First-principles data

Crystal, Symmetry, Case, Functional, Remark, Result
Ba4F14Zn3, P-62m, -, r2SCAN, signs depend on the cell's orientation, r11 0.06 pm/V
α-BLi3O3, -, "Co_Li center, site 4e at 0.01 0.23 0.48", r2SCAN with HSE06 band edges, -, (2+/1+) charge transition level above the VBM 0.80 eV
AuGaSr, P-6m2, -, r2SCAN, -, Au NQCC (absolute value) 502 MHz; highest Au NQR frequency 251 MHz
I41md NbP(001) on Fm-3m Cs2PbCl6(100), -, -, r2SCAN+rVV10 with HSE06 band edges, this method failed a lab check: a barrier's change between two metals on one substrate, Schottky barrier to the conduction band -0.10 eV